Simulation summary

Calculations on tetragonal (P42/nmc) ZrO2 with Sc on 6.25% of the cation sites and compensating vacancies on 1.56% of the O sites (clamped to the polar phase's (111) plane at 0% biaxial strain, in its own lowest orientation, one quasi-random Zr30Sc2O63 cell) with r2SCAN+rVV10 (remark: this method missed its lab check) yield an energy relative to the polar Pca21 film of 11.1 meV per formula unit.

With PBE0-D3(BJ)/SMD//B3LYP-D4, we obtain for HF attack on a Si(OSiH$_3$)(OH)$_2$-OSiH$_3$ cluster representing SiO$_2$ with Si–O bond rupture in aqueous medium (1 further explicit water, etchant at 1 mol/L, associative path) (remark: this method missed its lab check; in ωB97M-V/SMD it lies below a neighboring minimum, so is no barrier from that side) a Gibbs energy of the third transition state relative to the separated reactants (Si-O breaks, 25 °C) of 42.6 kJ/mol.

With scalar-relativistic r2SCAN, we obtain for the Nb + Ru system (two neutral atoms in free space) (lowest electronic state found, positive if the Ru end is positive) a dipole moment (0.3 Å apart) of 0.31 D, a dipole moment (0.35 Å apart) of 2.00 D, a dipole moment (0.4 Å apart) of 0.52 D, a dipole moment (0.45 Å apart) of -0.28 D, a dipole moment (0.5 Å apart) of -1.84 D and a dipole moment (0.6 Å apart) of -2.88 D.

Calculations on the gas-phase ion-pair formation e⁻ + Ga(C5Me5)Me2 → GaMe2⁺ + C5Me5⁻ + e⁻ with r2SCAN-D4//ωB97X-D3(BJ) (remark: not checked against measurements) yield a thermochemical threshold energy at 0 K of 7.36 eV.

With r2SCAN+rVV10, we obtain for the reaction HfCl4 → HfCl3* + Cl* on a-SiO$_2$ surface terminated by 4.1 Si-CH$_3$ nm⁻² (1.45 nm² cell) (remark: this method missed its lab check on barriers; an unconfirmed saddle; may include the release of crowding strain; one patch of a glass that a learned potential made; the slab may have a lower form) an activation barrier (from the adsorbed state) of 1.92 eV and a transition-state energy (relative to the separated reactants) of 0.99 eV.

Calculations on the reaction [C2H3O2]* + Mo(NMe2)4 → NMe2* + [C2H3O2]Mo(NMe2)3 (Mo(NMe2)4 = tetrakis(dimethylamido)molybdenum) at a full inhibitor layer of acetic acid (bound by AcOH + NH2* → C2H3O2* + NH3; 4.3 per nm²) on a-Si$_3$N$_4$ slab terminated by NH$_2$ (4.3 nm⁻²) and NH (4.3 nm⁻²) (1.16 nm² cell, gas at 10 Pa) with transition-state theory on HSE06-D3(BJ)//r2SCAN+rVV10 (remark: not checked against measurements; its edge-sharing tetrahedra may be unusually reactive; one patch of a glass that a learned potential made; the slab has a lower form; with estimated vibrations) yield a log10 of the net rate per site in s⁻¹, ignoring competing reactions (150 °C) of -33.3, a log10 of the net rate per site in s⁻¹, ignoring competing reactions (250 °C) of -27.5 and a log10 of the net rate per site in s⁻¹, ignoring competing reactions (350 °C) of -23.5.

With ωB97M-V/C-PCM//B3LYP-D4 with no outer waters and a literature proton hydration energy, we obtain for [Ga(C$_2$H$_7$NO)(H$_2$O)$_4$]3+ = [Ga(C$_2$H$_7$NO)(OH)(H$_2$O)$_3$]2+ + H+ (aqueous) (ligand, in any protonation state: ethanolamine) (remark: the same calculation in ωB97M-V/SMD missed its lab check) a pKa at 25 °C of -10.3.

Calculations on the Sr + Lu system (two neutral atoms in free space) (lowest electronic state found, head-on collision, by centre-of-mass energy) with scalar-relativistic CCSD(T) (remark: not checked against measurements; less sure, as one determinant describes the pair poorly) yield a distance of closest approach (at 1 eV) of 2.643 Å, a distance of closest approach (at 3 eV) of 2.270 Å and a distance of closest approach (at 3000 eV) of 0.508 Å.